The ligand transfer F* + HCl → Cl* + HF, which hands Cl to a top Ca atom (originally bonded to 7 F) on (111) CaF<sub>2</sub> surface (periodic surface cell, 1.52 nm² in area) was studied in ωB97M-V//r²SCAN+rVV10 (remark: not checked against measurements), where its reactant adsorption energy before reaction (negative means binding) equals -0.26 eV, its reaction energy from the separated reactants to the separated products equals -0.20 eV, its energy of the adsorbed product state with respect to the separated reactants equals -0.56 eV and its desorption energy (E<sub>des</sub>) of the gas-phase product equals 0.36 eV. The reaction O-Sb(NMe2)2* + H2S → O-Sb(NMe2)(SH)* + HNMe2 (co-reactant's ligand exchange; following O-H* + Sb(NMe2)3 → O-Sb(NMe2)2* + HNMe2; the grafted Sb is bonded to one O of the surface) on α-cristobalite SiO2(101) with 4.9 single silanols per nm² (1.63 nm² cell) was studied in rev-vdW-DF2//r²SCAN+rVV10 (remark: not checked against measurements), where its reactant adsorption energy (negative if bound) equals -0.43 eV, its reaction energy from separated reactants to separated products equals -0.41 eV, its pre-desorption reaction energy, from separated reactants to adsorbed products equals -0.83 eV and its E<sub>des</sub> of the gaseous product equals 0.42 eV. The reaction H2(g) + F* → H* + HF(g) (exchange with a surface group; the two bonds swap partners) at a surface Ge atom on F-covered Ge(001)-2×1 (2.56 nm² cell) was studied in ωB97M-V//r²SCAN+rVV10 with a CCSD(T) cluster correction (remark: not checked against measurements), where its reactant adsorption energy (negative if bound) equals -0.12 eV, its reaction energy from separated reactants to separated products equals -0.06 eV, its pre-desorption reaction energy, from separated reactants to adsorbed products equals -0.58 eV and its E<sub>des</sub> of the gaseous product equals 0.52 eV. The ligand transfer F* + Si(CH3)3(NMe2) → NMe2* + SiF(CH3)3, which hands NMe2 to the added Al atom (originally bonded to 5 F) on α-AlF<sub>3</sub> (01-12) surface with one additional AlF<sub>3</sub> unit on it (periodic surface cell, 1.92 nm² in area) was studied in ωB97M-V//r²SCAN+rVV10 (remark: not checked against measurements), where its reactant adsorption energy before reaction (negative means binding) equals -1.50 eV, its energy of the adsorbed product state with respect to the separated reactants equals -0.80 eV and its reaction energy with the surface in its lowest-energy configuration found, separated reactants to separated products equals -0.78 eV. The reaction Si-H* + Pt(acac)2 → Si-Pt(acac)* + Hacac (ligand exchange on a hydrogen-ended surface) on Si(100)-(2×1), with one H on each dimer atom (1.18 nm² cell) was studied in HSE06-D3(BJ)//r²SCAN+rVV10 (remark: not checked against measurements), where its E<sub>ads</sub> before reaction (negative = bound) equals -0.96 eV, its reaction energy from separated reactants to separated products equals -0.96 eV, its pre-desorption reaction energy E<sub>rxn</sub> (vs. separated reactants) equals -1.07 eV and its desorption energy E<sub>des</sub> of the gaseous product equals 0.12 eV. Within r²SCAN+rVV10, the etch step *TiF + HF(g) → *TiF-F + H (on 1 O) (HF splitting its H-F bond; once the site has reacted with 1 HF) on TiO<sub>2</sub> (rutile, P4₂/mnm, clean (110) surface) (periodic surface cell, 1.15 nm² in area) (remark: not checked against measurements; sensitive to the slab's thickness) is found to have a reactant adsorption energy before reaction (negative means binding) of -0.95 eV and a reaction energy referenced to the separated reactants of -0.41 eV. The ligand transfer F* + Ga(CH3)3 → CH3* + GaF(CH3)2, which hands CH3 to a top Li atom (originally bonded to 5 F) on (100) LiF surface (periodic surface cell, 1.18 nm² in area) was studied in ωB97M-V//r²SCAN+rVV10 (remark: not checked against measurements), where its reactant adsorption energy before reaction (negative means binding) equals -0.71 eV. The reaction O-H* + GeCl4 → O-GeCl3* + HCl (first ligand exchange) on hydroxylated α-Al<sub>2</sub>O<sub>3</sub>(0001) with 15.3 bridging OH per nm² (simulation box cross-sectional area: 1.37 nm2) was studied in RPBE//r²SCAN+rVV10 (remark: not checked against measurements), where its E<sub>ads</sub> before reaction (negative = bound) equals 0.24 eV, its reaction energy from separated reactants to separated products equals 0.99 eV and its E<sub>rxn</sub> at the preferred site among those considered (non-interacting reactants to non-interacting products) equals 0.91 eV. Within rev-vdW-DF2//r²SCAN+rVV10, the reaction CoCp(CO)2 → Co(C5H5)(CO)* + CO* (dissociative adsorption) on bare Ag(111) (1.15 nm² cell) (remark: not checked against measurements) is found to have a reactant adsorption energy (negative if bound) of -0.52 eV, an energy of reaction, from isolated reactants to product of 0.13 eV and a reaction energy at the most stable site found, from separated reactants to product of 0.06 eV. The reaction O-H* + SiH2I2 → O-SiH2I* + HI (first ligand exchange) on OH-functionalized amorphous InGaZnO<sub>4</sub> (6.9 groups/nm²) (simulation box cross-sectional area: 1.16 nm2) was studied in HSE06-D3(BJ)//r²SCAN+rVV10 (remark: not checked against measurements; one patch of a glass that a learned potential made), where its E<sub>ads</sub> before reaction (negative = bound) equals -1.34 eV, its reaction energy from separated reactants to separated products equals -0.79 eV, its pre-desorption reaction energy E<sub>rxn</sub> (vs. separated reactants) equals -1.41 eV and its desorption energy E<sub>des</sub> of the gaseous product equals 0.62 eV. Within HSE06-D3(BJ)//r²SCAN+rVV10, the reaction OH* + EtOH → OEt* + H2O (surface group's replacement) on hydroxylated wurtzite ZnO(0001) with 5.6×10¹⁴ cm⁻² bridging OH groups (slab model with a 1.08 nm² lateral cell) (remark: not checked against measurements; a more strongly bound state lies off this path; the polar slab has an unscreened field) is found to have a reactant adsorption energy (negative if bound) of -1.01 eV. The etch step CH3F(g) → CH3 (on 1 S) + F (on 1 Zn) (CH3F breaking its C-F bond) on zinc blende ZnS(110), unpassivated (periodic surface cell, 1.22 nm² in area) was studied in r²SCAN+rVV10 (remark: not checked against measurements), where its reactant adsorption energy before reaction (negative means binding) equals -0.49 eV and its reaction energy referenced to the separated reactants equals -0.42 eV. The reaction N-H* + Si2Cl6 → N-Si(SiCl3)Cl2* + HCl (first ligand exchange; SiCl3 = trichlorosilyl) on AlN(10-10), with one NH2 on each top Al and one H on each top N (0.93 nm² cell) was studied in r²SCAN+rVV10 (remark: not checked against measurements), where its E<sub>ads</sub> before reaction (negative = bound) equals -1.40 eV, its reaction energy from separated reactants to separated products equals -0.35 eV, its E<sub>rxn</sub> at the preferred site among those considered (non-interacting reactants to non-interacting products) equals -0.56 eV, its pre-desorption reaction energy E<sub>rxn</sub> (vs. separated reactants) equals -1.91 eV and its desorption energy E<sub>des</sub> of the gaseous product equals 1.57 eV. The etch step (*N)2(*NH)SiCl + H2O(g) → (*N)2(*NH)Si(OH) + HCl(g) (H2O replacing Cl) on β-Si3N4(0001) with 6.0 NH2 and 6.0 NH per nm² (1.50 nm² cell) was studied in HSE06-D3(BJ)//r²SCAN+rVV10 with a ωB97M-V cluster correction (remark: not checked against measurements), where its E<sub>ads</sub> of the reactant (negative if bound) equals -0.40 eV, its reaction energy from separated reactants to separated products equals 0.07 eV and its energy change on forming the adsorbed products from the separated reactants equals -0.11 eV. Within rev-vdW-DF2//r²SCAN+rVV10, the etch step F2(g) → F (on a further Ge) + F (on a further Si), with the surface's Si-Ge and Ge-F parted, and Ge-F formed (the first reaction of F2 near the Si-Si back bond of (*Si)SiF3; once the site has reacted with 2 F2) on Si0.5Ge0.5(100)-(2×1), with one F on each dimer atom (near the site: one Si atom starts bonded to Si at 2.34, Si at 2.36, Si at 2.38, Ge at 2.40 Å, 1.22 nm² cell) (remark: not checked against measurements; one random arrangement of the alloy) is found to have a reactant adsorption energy before reaction (negative means binding) of -0.14 eV and a reaction energy referenced to the separated reactants of -5.73 eV. The reaction GaCl3(g) → GaCl2* + Cl* (dissociative adsorption; GaCl2 goes to the N atom and Cl to the In atom) at two bonded surface atoms (bare In and bare N) on bare InN(10-10) (slab model with a 1.61 nm² lateral cell) was studied in r²SCAN+rVV10 (remark: not checked against measurements), where its reactant adsorption energy (negative if bound) equals -3.61 eV and its reaction energy at the most stable site found, from separated reactants to product equals -0.80 eV. Within HSE06-D3(BJ)//r²SCAN+rVV10, the reaction TiCl4 → TiCl3* + Cl* (dissociative adsorption) on bare Cu2O(111) (1.24 nm² cell) (remark: not checked against measurements; includes a rearrangement of the surface; other bonds change too) is found to have an E<sub>ads</sub> before reaction (negative = bound) of -3.49 eV. The reaction N2H4 → NHNH2* + H* (dissociative adsorption) on bare ZrO<sub>2</sub>(-111) in the monoclinic phase (simulation box cross-sectional area: 1.33 nm2) was studied in r²SCAN+rVV10 (remark: not checked against measurements), where its E<sub>ads</sub> before reaction (negative = bound) equals -1.95 eV, its reaction energy ΔE<sub>r</sub> with respect to the isolated reactants equals -1.12 eV and its reaction energy from the separated reactants to the product, at the best site found equals -1.76 eV. Within ωB97M-V//r²SCAN+rVV10, the reaction AsH2C(CH3)3(g) → AsHC(CH3)3* + H* (dissociative adsorption; AsHC(CH3)3 goes to the Ga atom and H to the As atom) at two top atoms that face each other across a trough (bare Ga and bare As) on clean GaAs(110) (1.35 nm² cell) (remark: not checked against measurements) is found to have a reactant adsorption energy (negative if bound) of -1.05 eV and an energy of reaction, from isolated reactants to product of -0.51 eV. Within RPBE//r²SCAN+rVV10, the reaction AsH2C(CH3)3(g) + Cl* → AsHC(CH3)3* + HCl(g) (exchange with a surface group; the molecule's H atom bonds to the surface group's Cl atom, and the rest of the molecule stays on the surface) at a surface Ga atom on otherwise unpassivated GaSb(110) surface (H* on an Sb next to the site, 1.58 nm² cell) (remark: not checked against measurements) is found to have a reactant adsorption energy (negative if bound) of -0.21 eV, a reaction energy from separated reactants to separated products of 0.80 eV, a pre-desorption reaction energy, from separated reactants to adsorbed products of 0.82 eV and an E<sub>des</sub> of the gaseous product of -0.03 eV. Within rev-vdW-DF2//r²SCAN+rVV10, the reaction O-H* + InMe2(dmp) → O-InMe(dmp)* + CH4 (first ligand exchange; dmp = 3-dimethylaminopropyl) on rutile SnO<sub>2</sub>(110), hydroxylated with 4.7 terminal OH/nm² and 4.7 bridging OH/nm² (slab model with a 1.29 nm² lateral cell) (remark: not checked against measurements; sensitive to the slab's thickness) is found to have a reactant adsorption energy (negative if bound) of -0.51 eV. The reaction HCl(g) → Cl* + H* (dissociative adsorption) at the two atoms of one dimer (bare As and bare As) on clean c(4×4)β surface of AlAs(001) (middle dimer in the block, 1.28 nm² in-plane cell) was studied in RPBE//r²SCAN+rVV10 (remark: not checked against measurements), where its E<sub>ads</sub> before reaction (negative = bound) equals 0.07 eV and its reaction energy ΔE<sub>r</sub> with respect to the isolated reactants equals 0.91 eV. Within RPBE//r²SCAN+rVV10, the ligand transfer Cl* + Sn(acac)2 → acac* + SnCl(acac), which hands acac to a top Cu atom (originally bonded to 3 Cl) on (110) CuCl surface (periodic surface cell, 1.60 nm² in area) (remark: not checked against measurements; the whole slab distorted, so it may not be the real surface) is found to have a reactant adsorption energy before reaction (negative means binding) of 0.23 eV, an energy of the adsorbed product state with respect to the separated reactants of 1.26 eV and a reaction energy with the surface in its lowest-energy configuration found, separated reactants to separated products of 0.74 eV. The ligand transfer F* + SiBr4 → Br* + SiFBr3, which hands Br to a top Hf atom (originally bonded to 5 F and 3 O) on fluorinated monoclinic HfO<sub>2</sub>(-111) surface at a F coverage of 18.3 nm⁻² (periodic surface cell, 1.31 nm² in area) was studied in RPBE//r²SCAN+rVV10 (remark: not checked against measurements; the starting site has a lower form; the surface is metastable, as it has a lower form), where its reactant adsorption energy before reaction (negative means binding) equals 0.37 eV, its energy of the adsorbed product state with respect to the separated reactants equals 1.86 eV and its reaction energy with the surface in its lowest-energy configuration found, separated reactants to separated products equals 0.19 eV.